1. ordered PbCdS1.5Te0.5 (Cm): LDA (remark: doubtful: it relaxed to a cell whose proportions differ from the given one's by over 8%) formation energy from the elements -0.50 eV per atom
2. ordered In0.4Ga0.6As0.8Sb0.2 (Cm): HSE06 formation energy from the elements -0.36 eV per atom
3. ordered GaP0.2As0.6Sb0.2 (Imm2): PET-OMAD-S (machine-learned potential) formation energy from the elements -0.27 eV per atom
4. Ti4Cd3Hg (I4/mmm): HSE06 formation energy from the elements -0.09 eV per atom
5. TaSi5C4Ge2 (P3m1): PBEsol formation energy from the elements 0.18 eV per atom
6. TiRuSi (I4mm): r2SCAN+D3(BJ)-ATM formation energy from the elements -0.67 eV per atom
7. BaPtCd3 (I4mm): LDA formation energy from the elements -0.39 eV per atom
8. K2MoCl4Br2 (I4/mmm): HSE06 formation energy from the elements -1.47 eV per atom